When tetragonal GaNi3 (I4/mmm) is calculated with rVV10 (remark: doubtful: it includes the strain energy of another functional's geometry), the E_f is -0.23 eV per atom.
When cubic AlNbO6Sr2 (Fm-3m) (uniaxial strain ∥ [111]: +1.2%) is calculated with PET-OMAD-S (machine-learned potential), the mean atomic volume is 11.8 Å3/atom.
When tetragonal InPtSi (P4/nmm) (uniaxial strain ∥ [110]: -0.75%) is calculated with vdW-DF2, the DOS near E_F (about ±0.2 eV) is 0.328 states/eV per atom.
We ran HSE06 on orthorhombic Cd3SeSnTe3 (Amm2) (shear strain of +4.5% between the [100] and [010] directions) and found that its calculated bandgap is 0.54 eV.